First-principles data

- (0001) slab of GaN in the wurtzite structure between the SrO faces of shorted SrVO3(001) electrodes, 8 cation planes thick, cubic perovskite SrVO3 strained to fit the film, abrupt single-domain model, at the interface that the polarization points toward: r2SCAN+rVV10 (remark: not checked against measurements; an electrode reconstructed) density of atomic contacts across the interface between film-side N and electrode-side Sr 2.3 per nm², d_min(N_film–Sr_electrode) 3.12 angstrom, average N(film)–Sr(electrode) bond length 3.12 angstrom